Simulation summary

r2SCAN predicts that a neutral Cd vacancy in NaCdSb (P4/nmm) (24-atom cell) has a mean outward shift of the defect site's first shell of neighbours of -0.081 Å and a largest shift of a host atom of 0.170 Å.
r2SCAN gives a neutral Ca vacancy in CaZrF6 (Cmme) (32-atom cell) a mean outward shift of the defect site's first shell of neighbours of -0.047 Å and a largest shift of a host atom of 0.366 Å.
r2SCAN predicts that a neutral iridium-on-silver antisite defect (Ir_{Ag}) (site 2 of 3) in Ag5IrSc6 (C2/m) (36-atom cell) has a mean outward shift of the defect site's first shell of neighbours of -0.040 Å and a largest shift of a host atom of 0.151 Å.
r2SCAN predicts that a neutral Zr vacancy (site 1 of 4) in Zr8C4O (P-4m2) (26-atom cell) has a mean outward shift of the defect site's first shell of neighbours of 0.093 Å and a largest shift of a host atom of 0.166 Å.
r2SCAN gives a neutral magnesium vacancy (V_{Mg}) (12-fold site) in CuSc4Mg3 (P4/mmm) (32-atom cell) a mean outward shift of the defect site's first shell of neighbours of -0.070 Å and a largest shift of a host atom of 0.123 Å.
r2SCAN predicts that a neutral cobalt vacancy (V_{Co}) (site 3 of 3) in AlCo5MoTa (Amm2) (32-atom cell) has a mean outward shift of the defect site's first shell of neighbours of -0.076 Å and a largest shift of a host atom of 1.024 Å.
r2SCAN predicts that a neutral lanthanum-on-aluminum antisite defect (La_{Al}) in Al2ScLa (Fm-3m) (64-atom cell) has a mean outward shift of the defect site's first shell of neighbours of 0.093 Å and a largest shift of a host atom of 0.247 Å.
r2SCAN gives a neutral arsenic-on-aluminum antisite defect (As_{Al}) (site 2 of 8) in Al8PAs5Sb2 (Pm) (48-atom cell) a mean outward shift of the defect site's first shell of neighbours of 0.147 Å and a largest shift of a host atom of 0.230 Å.
r2SCAN gives a neutral nitrogen vacancy (V_{N}) (site 2 of 4) in GaIn6ScN8 (C2/m) (32-atom cell) a mean outward shift of the defect site's first shell of neighbours of 0.005 Å and a largest shift of a host atom of 0.044 Å.
r2SCAN gives a neutral cadmium-on-mercury antisite defect (Cd_{Hg}) in Zn2HgCdSe4 (P1) (32-atom cell) a mean outward shift of the defect site's first shell of neighbours of -0.018 Å and a largest shift of a host atom of 0.037 Å.
r2SCAN gives a neutral tellurium vacancy (V_{Te}) in Rb2TeSe2 (Cc) (30-atom cell) a mean outward shift of the defect site's first shell of neighbours of 0.515 Å and a largest shift of a host atom of 0.604 Å.
r2SCAN+D3(BJ) gives a neutral S vacancy (site 2 of 3) in Mo3S3Se2Te (P3m1) (36-atom cell) a mean outward shift of the defect site's first shell of neighbours of -0.005 Å and a largest shift of a host atom of 0.077 Å.
r2SCAN+D3(BJ) gives a neutral S-on-W antisite in WMoSSe3 (P21/m) (24-atom cell) a mean outward shift of the defect site's first shell of neighbours of 0.173 Å and a largest shift of a host atom of 0.590 Å.
r2SCAN gives a neutral Ge vacancy in Hg2SnGeAs4 (I-4) (32-atom cell) a mean outward shift of the defect site's first shell of neighbours of -0.674 Å and a largest shift of a host atom of 0.753 Å.
r2SCAN gives a neutral calcium vacancy (V_{Ca}) (5-fold site) in Ag2AuCa4 (R-3m) (28-atom cell) a mean outward shift of the defect site's first shell of neighbours of 0.158 Å and a largest shift of a host atom of 0.286 Å.
r2SCAN gives a neutral indium-on-silver antisite defect (In_{Ag}) (6-fold site) in In3Ag8Sr3 (C2/m) (28-atom cell) a mean outward shift of the defect site's first shell of neighbours of 0.037 Å and a largest shift of a host atom of 0.108 Å.
r2SCAN gives a neutral tantalum-on-vanadium antisite defect (Ta_{V}) in W4VTa (P4/mmm) (24-atom cell) a mean outward shift of the defect site's first shell of neighbours of 0.032 Å and a largest shift of a host atom of 0.033 Å.
r2SCAN gives a neutral Al vacancy in YAl (Pm-3m) (32-atom cell) a mean outward shift of the defect site's first shell of neighbours of -0.082 Å and a largest shift of a host atom of 0.082 Å.
r2SCAN predicts that a neutral indium vacancy (V_{In}) (site 3 of 8) in In8PAs6Sb (Cm) (32-atom cell) has a mean outward shift of the defect site's first shell of neighbours of -0.188 Å and a largest shift of a host atom of 0.232 Å.
r2SCAN gives a neutral niobium vacancy (V_{Nb}) (site 2 of 3) in RhNb7 (R-3m) (32-atom cell) a mean outward shift of the defect site's first shell of neighbours of -0.078 Å and a largest shift of a host atom of 0.146 Å.
r2SCAN predicts that a neutral yttrium-on-calcium antisite defect (Y_{Ca}) in YMg6Ca (P4/mmm) (32-atom cell) has a mean outward shift of the defect site's first shell of neighbours of -0.036 Å and a largest shift of a host atom of 0.039 Å.
r2SCAN gives a neutral boron vacancy (V_{B}) in Ni3Pt2B2 (C2/m) (35-atom cell) a mean outward shift of the defect site's first shell of neighbours of 0.003 Å and a largest shift of a host atom of 0.119 Å.
r2SCAN gives a neutral arsenic vacancy (V_{As}) (site 3 of 6) in Al6GaAs6Sb (Cm) (42-atom cell) a mean outward shift of the defect site's first shell of neighbours of -0.209 Å and a largest shift of a host atom of 0.507 Å.
r2SCAN gives a neutral indium vacancy (V_{In}) (site 2 of 3) in GaIn8Ca2 (P4/mmm) (33-atom cell) a mean outward shift of the defect site's first shell of neighbours of -0.052 Å and a largest shift of a host atom of 0.170 Å.
r2SCAN gives a neutral Pd vacancy (next to 4 Cu, 4 Pd and 4 Sn) in Pd4Cu3Sn2 (C2/m) (36-atom cell) a mean outward shift of the defect site's first shell of neighbours of -0.038 Å and a largest shift of a host atom of 0.114 Å.
r2SCAN gives a neutral oxygen vacancy (V_{O}) (site 2 of 4) in Ga3Cu4ScO8 (P2/m) (32-atom cell) a mean outward shift of the defect site's first shell of neighbours of -0.116 Å and a largest shift of a host atom of 0.657 Å.
r2SCAN+rVV10 predicts that a neutral molybdenum vacancy (V_{Mo}) (next to 6 Te) in MoWS2SeTe (P3m1) (36-atom cell) has a mean outward shift of the defect site's first shell of neighbours of -0.077 Å and a largest shift of a host atom of 0.110 Å.
r2SCAN gives a neutral As-on-P antisite (next to 4 In) in In5GaP2As4 (P3m1) (36-atom cell) a mean outward shift of the defect site's first shell of neighbours of 0.060 Å and a largest shift of a host atom of 0.062 Å.
r2SCAN gives a neutral Nb vacancy in NbAuAl (P-6m2) (36-atom cell) a mean outward shift of the defect site's first shell of neighbours of -0.006 Å and a largest shift of a host atom of 0.102 Å.
r2SCAN gives a neutral magnesium vacancy (V_{Mg}) (next to 12 Mg) in ZrMg3 (P4/mmm) (48-atom cell) a mean outward shift of the defect site's first shell of neighbours of -0.023 Å and a largest shift of a host atom of 0.056 Å.
r2SCAN predicts that a neutral zirconium vacancy (V_{Zr}) (site 5 of 5) in Al3Zr12Hf (P4/mmm) (32-atom cell) has a mean outward shift of the defect site's first shell of neighbours of -0.012 Å and a largest shift of a host atom of 0.056 Å.
PBEsol gives a neutral gadolinium vacancy (V_{Gd}) (site 3 of 4) in Gd4Ba3O9 (R3) (32-atom cell) a mean outward shift of the defect site's first shell of neighbours of 0.299 Å and a largest shift of a host atom of 0.339 Å.